Computed values

formula & symmetry & system & theory & result \\
\hline
Rh2NiCuAl4 & Amm2 & at 10 GPa & r²SCAN & a-axis length 4.139 Å; cell parameter along the b axis 5.650 Å; unit-cell parameter c 8.364 Å; calculated density 7.402 g/cm³; mean distance to the closest neighbouring atom 2.489 Å; shortest Cu–neighbor distance in the first coordination shell 2.488 Å \\
Zr-Pd-Cu compound Zr$_2$PdCu & P4/mmm & - & r²SCAN & a-axis length 3.333 Å; unit-cell parameter c 6.449 Å; calculated density 8.170 g/cm³; mean distance to the closest neighbouring atom 2.842 Å; shortest Pd–neighbor distance in the first coordination shell 2.883 Å; d$_{max}$ from Pd to its first coordination shell 3.333 Å \\
Lu-Nb-Al compound LuNb$_2$Al$_4$ & I4/mmm & +2% isotropic strain within the (001) plane & r²SCAN & a-axis length 6.963 Å; unit-cell parameter c 5.380 Å; calculated density 5.968 g/cm³; mean distance to the closest neighbouring atom 2.744 Å; shortest Lu–neighbor distance in the first coordination shell 3.012 Å; d$_{max}$ from Lu to its first coordination shell 3.732 Å \\
InGa$_2$AlP$_2$N$_2$ & P2 & -2% uniaxial strain parallel to [010] & r²SCAN & a-axis length 5.127 Å; cell parameter along the b axis 4.943 Å; unit-cell parameter c 5.140 Å; calculated density 4.734 g/cm³; mean distance to the closest neighbouring atom 2.101 Å; shortest P–neighbor distance in the first coordination shell 2.290 Å \\